Calculated properties

| Crystal | Method | Calculated direct gap E_g,dir [eV] |
|---|---|---|
| 2H delafossite AgAlO2 | GW (G0W0 from LDA) | 4.190 |